Computed values

URu3B2 [P6/mmm] | r²SCAN | mean interband ε2 from 800 to 2500 nm 40
rhombohedral La8As4PS3 [No. 166] | r²SCAN+rVV10 | mean interband ε2 from 800 to 2500 nm 0.59
diyttrium carbide electride | r²SCAN+rVV10 | mean interband ε2 from 800 to 2500 nm 12
triclinic Mg2AlSi2 [No. 2] | r²SCAN | mean interband ε2 from 800 to 2500 nm 31